{"formula": "hydroxylated monoclinic HfO2(-111), with 2.3 terminal OH and 2.3 bridging OH per nm²", "case": "Hf atom (in H2HfO2; bonded to 2 O, and to 2 O of the surface) of the adsorbed product of the step O-H* + O-Hf(OH)3* → (O)2Hf(OH)2* + H2O (earlier: HfCl4 binds at O-H and loses Cl as HCl, then H2O replaces the grafted group's Cl with OH, releasing HCl (three times)), coverage 0.76 per nm²", "xc": "PBEsol ΔSCF on r2SCAN+rVV10 geometries", "remark": "its lab check passed, but had no case like this; its calibration, in a metal, may not carry over; the product may have lower forms; less sure for a transition metal in a compound", "core-level Hf 4f7/2 binding energy (from the vacuum level of the adsorbate-free surface, calibrated to one measured line) [eV]": 21.28}